Simulation summary

| formula | space group | system | theory | distance from the Zr atom to its nearest neighbour, As (charge +1) [Å] | displacement of the Zr atom from the lattice site (charge +1) [Å] | distance from the Zr atom to its nearest neighbour, As (charge -1) [Å] | displacement of the Zr atom from the lattice site (charge -1) [Å] |
|---|---|---|---|---|---|---|---|
| indium aluminum arsenide (InAl₃As₄) | #215 | zirconium at the indium position, ordered phase of the alloy | DD-RSH-CAM | 2.58 | 0.02 | 2.62 | 0.02 |